{"formula": "Pb2Sn3C5", "sg": "C2", "xc": "PBE", "mass density [g/cm³]": 7.903, "mean nearest-neighbour distance [Å]": 2.223, "a [Å]": 11.59, "b lattice parameter [Å]": 5.189, "cell parameter along the c axis [Å]": 8.199, "lattice angle β of the conventional cell [degrees]": 134.9}